Simulation summary

Compound	Space group	System	Method	Remark	Result
W3Mo2	I4/mmm	(110) surface, 4.4 Å film	DFT (PBEsol)	-	surface energy σ 3.26 J m-2
HfC	-	(110) surface slab, about 10 Å thick, with sulfur in place of the outermost carbon	RPBE	doubtful	electronic DOS g(E$_{F}$) 0.417 states/eV per atom